## gallium nitride, B substituting for Ga neighboring a Ga vacancy, charge -1, spin 1, about C1 symmetry, nucleus: Ga with 4 N at 1.93 to 1.99 Å, 1.99 Å from the atom with the most spin
DD-PBE0 on HSE06 geometries results
remark: the isotropic part lacks core polarization
gallium-69 contact hyperfine constant: -46.7 MHz
axial hyperfine coupling constant b of ⁶⁹Ga (with A∥ = a + 2b): -0.74 MHz